Calculated properties

DFT (PBEsol) run on VFePd4 (Cmmm) (remark: doubtful) finished: lattice constant a = 3.823 Å, lattice constant b = 11.26 Å, lattice constant c = 3.834 Å, density = 10.71 g/cm³, mean distance to the nearest neighbour = 2.608 Å
PET-OMAD-S (machine-learned potential) run on monoclinic Zn4SiGe3As8 (C2) finished: volume = 22.3 Å³/atom
DFT (PBEsol) run on trigonal Ga4Al4Sb5As3 (P3m1) finished: volume = 26.6 Å³/atom
MS2 run on VCoGe (Pnma), +2% biaxial strain in the (100) plane finished: calculated band gap = 0.00 eV
AM05 run on tetragonal Pb4CdSe5 (I4/mmm) (remark: doubtful: the gap is so narrow that the bands may be inverted) finished: mean electron mass = 0.20 m_e
DFT (PBEsol) run on orthorhombic MoPdSi (Pnma) (remark: without LO-TO splitting) finished: top optical phonon = 405 cm-1
optB88-vdW run on Cd2Mg3S3Se2 (Imm2) finished: hole mass (harmonic mean over directions) = 0.504 m_e
DFT (PBEsol) run on monoclinic Sr2Bi2O2Se3 (C2/m), (001) biaxial strain, ε = +1.5% finished: energy relative to the unstrained cell = 2.870 meV/atom, mean in-plane stress, positive in tension = 1.321 GPa